Calculations on tetragonal Au3TiMg2(101) surface (P4/mmm) (12.0 Å thick) with HSE yield a density of states within about 0.2 eV of the Fermi level of 0.397 states/eV per atom, a spin polarisation near the Fermi level of 5.44 % and a largest spin moment on one atom of 1.260 μB.
With HSE, we obtain for tetragonal AlWTaTi(110) surface (P4mm) (4.6 Å thick) a density of states within about 0.2 eV of the Fermi level of 0.627 states/eV per atom.
With vdW-DF2, we obtain for hexagonal CoKCl3(10-10) surface (P6_3/mmc) (11.8 Å thick) a density of states within about 0.2 eV of the Fermi level of 0.832 states/eV per atom, a spin polarisation near the Fermi level of -99.16 % and a largest spin moment on one atom of 2.479 μB.
Calculations on tetragonal CuUC2 (P4/nmm) with HSE yield a density of states within about 0.2 eV of the Fermi level of 0.283 states/eV per atom, a spin polarisation near the Fermi level of 28.37 % and a largest spin moment on one atom of 1.129 μB.
With r²SCAN, we obtain for monoclinic Cs2Po5 (C2/m) a density of states within about 0.2 eV of the Fermi level of 0.074 states/eV per atom.
Calculations on tetragonal Zn2CuY3 (P4/mmm) with GGA-PBEsol yield a density of states within about 0.2 eV of the Fermi level of 0.974 states/eV per atom.
Calculations on rhombohedral Ca4S3(10-11) surface (R-3m) (6.8 Å thick) with GGA-PBEsol (remark: doubtful) yield a density of states within about 0.2 eV of the Fermi level of 0.453 states/eV per atom.
Calculations on orthorhombic AlGa2Ca(001) surface (Pnma) (5.6 Å thick) with HSE yield a density of states within about 0.2 eV of the Fermi level of 0.272 states/eV per atom.